Computed values

Compound, Symmetry, System, Method, Remark, Result
GaAs (gallium arsenide), -, "N(As)–Mg(Ga) pair, charge -1, C3v symmetry, atom: the defect's N, with 3 Ga and 1 Mg as neighbours", DFT-r2SCAN, -, "maximum eigenvalue of the atom's 3×3 on-site Hessian block (all other atoms frozen) 11.6 eV/Å²; on-site IFC (intermediate axis, other atoms fixed) 11.6 eV/Å²; on-site force constant along the softest direction (all other atoms fixed) 10.4 eV/Å²"
amorphous In-Ga oxide (In:Ga = 3:1), -, "In atom (bonded to 5 O; to 6 O without the defect; 2.50 Å from the defect) at an O vacancy (charge 0; the missing O was bonded to 2 In and 2 Ga; nearest metals Ga at 1.7 Å, In at 2.3 Å, Ga at 2.4 Å, In at 2.5 Å and Ga at 3.5 Å)", DFT-r2SCAN, not checked against measurements; a learned potential made the glass; the structure isn't a minimum in HSE06; it may ionize in a larger cell; with the core hole its sign may differ, "In 1s binding energy shift without final-state effects, relative to the In average in the defect-free film 0.08 eV; change in the atom's initial-state In 1s binding energy on introducing the defect 0.17 eV"
amorphous In-Ga-Zn oxide (In:Ga:Zn = 3:1:1), -, "O atom (bonded to 1 In, 1 Ga and 2 Zn; 2.98 Å from the defect) at an O vacancy with one H 3.6 Å away (charge -1; as H on metal; the missing O was bonded to 3 In; the metals nearest to the vacant site are Ga at 1.7 Å, In at 1.7 Å, In at 2.3 Å, In at 3.1 Å and In at 3.1 Å)", DFT-r2SCAN, "such values missed their lab check; a learned potential made the glass; it may ionize in a larger cell; metals trap two of the electrons, and in HSE06 such forms are almost never as stable as charge +1", C_Q(¹⁷O) -2.38 MHz; EFG asymmetry parameter η 0.70
sapphire (alumina), -, "C(O)–C(O) pair, charge -1, spin 1/2, about C1 symmetry, nucleus: Al with 5 O at 1.81 to 2.12 Å and 1 C at 1.99 Å, 1.99 Å from the atom with the most spin", DFT-HSE06, the isotropic part lacks core polarization, ²⁷Al Fermi contact coupling A_iso 13.9 MHz; b(²⁷Al) = (A_∥ − A_iso)/2 3.05 MHz
4H-silicon carbide, -, "Ti(Si)–O(C) pair, 4H polytype, charge +2, on the C site with 4 Si at 1.88 to 1.90 Å and the Si site with 4 C at 1.88 to 1.89 Å, atom: C with 3 Si at 1.87 to 1.88 Å and 1 Ti at 1.97 Å, 2.0 Å from the defect", HSE06 ΔSCF on r²SCAN geometries, such values missed their lab check, C 1s XPS chemical shift vs. the equivalent site in the defect-free crystal 0.47 eV; C 1s XPS chemical shift vs. the mean of all carbon sites in the defect-free crystal 0.45 eV
intergranular diffusion of B along the Σ5 (210)[001] symmetrical tilt boundary in fcc Cu, -, -, RPBE, the same calculation in r2SCAN missed its lab check; may depend on the cell's width, activation energy for diffusion along [1-20] (including any defect formation energy) 1.20 eV; activation energy in the easiest direction minus the bulk value -0.05 eV; difference between grain-boundary and bulk activation energies plus segregation energy (lowest-barrier direction) -1.30 eV
Si(OEt)4 adsorbed on bare Ta(110), -, "coverage 0.81 per nm², reacted: split into SiC6H15O3 (on Ta) and C2H5O (on Ta), 1 Si-O bond opened", vdW-DF2, the same calculation in r2SCAN+rVV10 missed its lab check; other products may be lower, reactive adsorption energy from the gas (negative if exothermic) -2.83 eV
dissociation of adsorbed SiI₂OCH₃ into adsorbed SiIOCH₃ and adsorbed I on the Si-terminated (021) surface of ZrSi₂ (c < a < b setting), -, -, optB88-vdW//rev-vdW-DF2, the same calculation in rev-vdW-DF2 missed its lab check, activation energy from the adsorbed reactant 0.26 eV
"In₂S₃ bilayer (α-In₂Se₃ type) with the upper layer fourfold side down on the lower layer fourfold side up, sliding from AcBbA BcCaB to AcBbA CaAbC", -, "strain: +4% biaxial, stacking order: bottom → top, anions: uppercase", r²SCAN+rVV10, not checked against measurements, 2D elastic stiffness constant C11 of the monolayer 66.6 N/m; 2D elastic stiffness constant C12 of the monolayer 25.4 N/m
ordered Hf₀.₅Zr₀.₅O₂, "Pc, monoclinic", "Hᵢ–W(Hf) pair, polar orthorhombic phase, Hf and Zr in alternate (001) planes, charge +1, spin 1, about C1 symmetry, nucleus: H with 1 O at 0.97 Å, 1 W at 2.41 Å and 1 Zr at 2.41 Å, part of the defect, 2.41 Å from the atom with the most spin", r²SCAN on HSE06 geometries, -, isotropic ¹H HFCC a_iso 5.82 MHz; ¹H anisotropic hyperfine constant b (A∥ = a + 2b) 4.48 MHz; local spin population from Voronoi analysis 0.016 electrons
an antiparallel bilayer of Sb2Te3 midway between AbCaB CbAcB and AbCaB AcBaC stacking, -, "sites lettered from the bottom, anions in capitals", rev-vdW-DF2, not checked against measurements; sensitive to the choice of valence shells, energy relative to AbCaB CbAcB stacking 35.78 meV per unit cell; interlayer distance between facing atomic planes 3.064 Å
amorphous oxide of Ga and Zn in the atomic ratio 1:2, -, "Zn atom (bonded to 4 O; 3.94 Å from the defect) at an O vacancy (charge 0; the missing O was bonded to 3 Ga and 1 Zn; nearest metals Ga at 1.6 Å, Ga at 1.7 Å, Ga at 2.1 Å, Zn at 2.4 Å and Ga at 3.1 Å)", DFT-r2SCAN, not checked against measurements; a learned potential made the glass; with the core hole its sign may differ, "Zn 1s binding energy shift without final-state effects, relative to the Zn average in the defect-free film 0.58 eV; change in the atom's initial-state Zn 1s binding energy on introducing the defect -0.08 eV"
BAs, F-43m, "interstitial Li at the As core of the 30° Shockley partial, Burgers vector 1/6⟨112⟩, line along ⟨110⟩, glide plane (111), core structure: glide set, with its core atoms paired along the line, one defect per 13.5 Å of line", dielectric-dependent r²SCAN hybrid on r²SCAN geometries, "the same calculation in r2SCAN missed its lab check in Si; the core shifts or is rebuilt, so it depends on the defects' spacing; includes the potential of a charged line, which depends on the cell", "E_b to the dislocation (E_b > 0 attractive), E_F at midgap, q_core = -1, q_bulk = +1 1.09 eV"
amorphous In-Ga-Zn oxide (In:Ga:Zn = 1:4:1), -, "O atom (of a hydroxyl; neighbours Ga at 1.85 Å (which has 5 O), Zn at 1.94 Å (4 O); H at 0.989 Å; 0.99 Å from the defect) at an O vacancy holding two H (charge +2; as one H on metal and a hydroxyl; the missing O was bonded to 3 Ga and 1 Zn; nearest metals Ga at 1.8 Å, Ga at 2.0 Å, Ga at 2.4 Å, Zn at 2.7 Å and Ga at 3.5 Å)", r²SCAN ΔSCF, "a learned potential made the glass; without the cell's charged background, about 0.2 eV higher per unit of positive charge", O 1s XPS binding energy shift vs. the mean over O atoms in the defect-free film 0.89 eV
"bare θ-TaN(0001), ending in Ta", -, "ordered monolayer of the phosphonic acid C12H27O3P (R-PO(OH)2 → RPO3H* + ½ H2, R = dodecyl), 3.84 molecules per nm², 2 per cell", BEEF-vdW on rev-vdW-DF2 geometries, not checked against measurements, work function of the bare surface 5.25 eV
CHOH adsorbed on the (111) face of rhodium already covered with 1.9 cyclopentadienyl ligands per square nanometer, -, supercell area of 1.57 nm², r²SCAN+rVV10//rev-vdW-DF2, the same calculation in rev-vdW-DF2 missed its lab check on clean surfaces; the slab's lower magnetic state isn't used, "formation energy taking CH₄(g), H₂O(g) and H₂(g) as reference states 1.31 eV"